Simulation summary

Task: estimate the HSE result for a nearest-neighbor N_i–Sc_Al pair in 2H-AlN (charge +2, spin 1/2, about Cs symmetry, nucleus: N with 4 Al at 1.84 to 1.91 Å, 3.02 Å from the atom with the most spin, mean of 2 alike) (remark: the sign means little, as η is near 1).
Answer: ¹⁴N nuclear quadrupole coupling constant -0.20 MHz and EFG asymmetry parameter η 0.92